Calculated properties

formula; space group; case; functional; result
(101̄0)-oriented SrLi₄P₂ surface; R3̄m; film 6.1 angstroms in thickness; GGA-PBE; VBM depth below vacuum 3.0 eV
Ti₄CN₃; R3̄m; -; GGA-PBE; "lattice parameter along the a axis 3.017 Å; c 29.60 Å"